Nb<sub>2</sub>WMo<sub>2</sub>S<sub>10</sub> (Cm), nanosheet, 2-layer-thick film / HSEsol / computed band gap: 0.00 eV
CuInSn (101) (P4<sub>2</sub>/mmc), film thickness 7.3 Å / HSE12 / computed band gap: 0.00 eV